Computed values

[LAK on r2SCAN geometries] amorphous InGaZnO4, Ga atom (bonded to 4 O; 3.55 Å from the defect) at an O vacancy holding one H (charge +1; as H on metal; the missing O was bonded to 1 Ga and 3 Zn; nearest metals Zn at 1.8 Å, Zn at 1.9 Å, Zn at 2.6 Å, Ga at 3.0 Å and In at 3.4 Å) (remark: such values missed their lab check; a learned potential made the glass): quadrupole coupling C_Q of ⁷¹Ga = 18.8 MHz
[HSE06 on r2SCAN geometries] amorphous Ga2O3, Ga atom (bonded to 5 O; 2.28 Å from the defect) at interstitial H (charge -1; as H on metal; nearest metals Ga at 1.6 Å, Ga at 2.3 Å, Ga at 2.6 Å, Ga at 2.7 Å and Ga at 3.1 Å) (remark: such values missed their lab check; a learned potential made the glass; usually not the lowest form at this charge; includes a lasting rearrangement of the glass): quadrupole coupling C_Q of ⁷¹Ga = -16.6 MHz
[HSE06 on r2SCAN geometries] a-InGaZnO (In:Ga:Zn = 1:3:2), Ga atom (bonded to 4 O at 1.79 to 1.84 Å), defect-free, quenched sample 5 (remark: such values missed their lab check; a learned potential made the glass): quadrupole coupling C_Q of ⁷¹Ga = 11.7 MHz
[HSE06 on r2SCAN geometries] a-InGaZnO (In:Ga:Zn = 2:1:1), Ga atom (bonded to 4 O; 2.79 Å from the defect) at interstitial H (charge -1; as a hydroxyl; nearest metals Zn at 2.5 Å, Zn at 2.6 Å, In at 2.6 Å, In at 2.8 Å and Ga at 2.8 Å) (remark: such values missed their lab check; a learned potential made the glass; metals trap two of the electrons, and in HSE06 such forms are almost never as stable as charge +1; includes a lasting rearrangement of the glass): quadrupole coupling C_Q of ⁷¹Ga = 26.7 MHz